Computed values

ReTiSi (No. 189), neutral Va_Ti defect, 27-atom supercell, referenced to the pure elements by DFT (PBE) → formation energy 4.47 eV
TiGe3Si2N8 (No. 6), C_N defect (site 2 of 8), 1-in-24 replacement by DFT (PBEsol) → ΔE_sub 3.59 eV
Al3Sb2P (Cmc21), (100) surface, 12.5 Å film by HSE06 hybrid DFT → theoretical band-gap energy 1.84 eV
HfSSe (No. 187), neutral Va_S defect, 24-atom supercell, referenced to the pure elements by DFT (PBE) (remark: doubtful: it includes the strain energy of another functional's geometry) → formation energy 1.62 eV